Pr2TcO5 (space group I4/m) by r2SCAN meta-GGA -> modulus of rigidity (G) 68 GPa, tensile modulus 178 GPa
Sc5As3Se2 (space group P-3m1) by r2SCAN meta-GGA -> modulus of rigidity (G) 59 GPa, tensile modulus 144 GPa
AsO (space group P2_1/c) by r²SCAN+rVV10 -> modulus of rigidity (G) 22 GPa, tensile modulus 53 GPa
GeS (space group P2_1/m) by r²SCAN+rVV10 -> modulus of rigidity (G) 28 GPa, tensile modulus 66 GPa
PbSiF6 (space group R-3m) by r²SCAN+rVV10 -> modulus of rigidity (G) 31 GPa, tensile modulus 83 GPa
Nb2O3 (space group C2/c) by r2SCAN meta-GGA -> modulus of rigidity (G) 114 GPa, tensile modulus 294 GPa
Ba2SrLa5Ga12 (space group Pmm2) by r²SCAN+rVV10 -> modulus of rigidity (G) 29 GPa, tensile modulus 70 GPa
Co2Ge3SbO12 (space group Cmm2) by r²SCAN+U -> modulus of rigidity (G) 129 GPa, tensile modulus 327 GPa
hexagonal perovskite BaNiO3 by r2SCAN meta-GGA -> modulus of rigidity (G) 29 GPa, tensile modulus 80 GPa
BiW2Se3SBr2Cl (space group P-1) by r2SCAN meta-GGA -> modulus of rigidity (G) 12 GPa, tensile modulus 30 GPa
LiV3Cu3 (space group Cmmm) by r2SCAN meta-GGA -> modulus of rigidity (G) 55 GPa, tensile modulus 143 GPa
SrCe2O4 (space group Pnma) by r2SCAN meta-GGA -> modulus of rigidity (G) 48 GPa, tensile modulus 121 GPa
Ca3Co2PdN2 (space group P-4m2) by r2SCAN meta-GGA -> modulus of rigidity (G) 45 GPa, tensile modulus 117 GPa
PrIF2 (space group R-3m) by r²SCAN+rVV10 -> modulus of rigidity (G) 21 GPa, tensile modulus 53 GPa
Sc5Se5S3 (space group P2_1) by r²SCAN+rVV10 -> modulus of rigidity (G) 26 GPa, tensile modulus 67 GPa
Ba4ZnInNb2O12 (space group P4/mmm) by r2SCAN meta-GGA -> modulus of rigidity (G) 73 GPa, tensile modulus 186 GPa